Calculated properties

We ran hybrid DFT (HSE06) on Ir on Ga's site in zinc-blende GaP (F-43m) (in its lowest form at each charge) (remark: the spin is unsure; not checked against measurements) and found that its variation in defect formation energy with Fermi level at the top of the valence band, charge state -1, isotropic volume change of -1.5% is -26 meV, its variation in defect formation energy with Fermi level at the top of the valence band, charge state -1, isotropic volume change of +1.5% is 25 meV, its formation energy shift for q = -1 at EF = EV under -2% in-plane biaxial strain on (001), energetically preferred orientation is -127 meV, its formation energy shift for q = -1 at EF = EV under +2% in-plane biaxial strain on (001), energetically preferred orientation is -103 meV, its formation enthalpy change of the defect in charge state -1 with uniaxial loading along [110] to -1% strain, preferred orientation, Fermi energy at the valence-band edge is -70 meV and its formation enthalpy change of the defect in charge state -1 with uniaxial loading along [110] to +1% strain, preferred orientation, Fermi energy at the valence-band edge is -25 meV.
We ran hybrid DFT (HSE06) on a nearest-neighbor Hf_{Al}–Zr_{Al} pair in alpha-aluminum(III) oxide (R-3c) (most stable geometry for each charge state) (remark: the supercell may bias an open shell's anisotropy; not checked against measurements) and found that its variation in defect formation energy with Fermi level at the top of the valence band, charge state +1, isotropic volume change of -1.5% is 532 meV, its variation in defect formation energy with Fermi level at the top of the valence band, charge state +1, isotropic volume change of +1.5% is -513 meV, its strain-induced shift in formation energy under -2% in-plane biaxial strain on (001), q = +1, EF = E_VBM is 1393 meV, its strain-induced shift in formation energy under +2% in-plane biaxial strain on (001), q = +1, EF = E_VBM is -1097 meV, its formation enthalpy change of the defect in charge state +1 with uniaxial loading along [100] to -1% strain, preferred orientation, Fermi energy at the valence-band edge is 239 meV and its formation enthalpy change of the defect in charge state +1 with uniaxial loading along [100] to +1% strain, preferred orientation, Fermi energy at the valence-band edge is -197 meV.